Computed values

According to DFT-PBEsol, ordered MgGe0.5Si0.5N2 (space group P2_1) has a static ε_r of 9.1.